Calculated properties

When a neutral O-site vacancy (VO) (site 1 of 6) in ordered Hf0.75Zr0.25O2 [Amm2] (periodic cell with 24 atoms) is calculated with GGA-PBEsol, the largest shift of a host atom is 0.074 Å.